Task: estimate the r2SCAN+U result for ZnCr2O(PO4)2 (Pnma).
Answer: electron effective mass 12.00 electron masses

Task: estimate the DFT-r2SCAN result for LaPdAl3 (I4mm) (remark: metallic, and in good metals electrons carry most of the heat).
Answer: bulk over shear modulus 1.93, longitudinal sound speed 5.37 km/s, transverse sound speed 2.97 km/s, mean sound speed 3.31 km/s, Debye temperature 360 K and minimum lattice thermal conductivity 0.84 W/(m K)

Task: estimate the DFT-r2SCAN result for Y3(BO3)S3 (P-1).
Answer: electron effective mass 0.64 electron masses

Q: What does r2SCAN+rVV10 give for K3InU3S8 (R-3m)?
A: The magnetisation is 0.22 T and the spin polarisation at Fermi level is 79 %.

Task: estimate the DFT-r2SCAN result for Ag5InSn (P4/mmm).
Answer: states at Fermi level with spin-orbit coupling 0.34 per eV per atom

Q: What does r2SCAN+rVV10 give for RbGdMnS3 (Cmcm)?
A: The mean Bader basin volume (Rb) is 28.0 Å³, the mean Bader basin volume (Gd) is 16.5 Å³, the mean Bader basin volume (Mn) is 13.1 Å³ and the mean Bader basin volume (S) is 33.1 Å³.

Task: estimate the DFT-r2SCAN result for FePdPt2 (P4/mmm).
Answer: states at Fermi level with spin-orbit coupling 0.70 per eV per atom

Q: What does DFT-r2SCAN give for Sr2PdAl3 (R-3m)?
A: The formation energy is -0.4 eV per atom.